DFT results

We ran DFT (r2SCAN) on Mg7Zn [I4/mmm] and found that its resistivity times mean free path along worst axis is 9.60 ×10⁻¹⁶ Ω m².
When Ag2MnGeS4 [Pna2_1] is calculated with hybrid DFT (HSE06), the calculated least direct gap is 2.33 eV.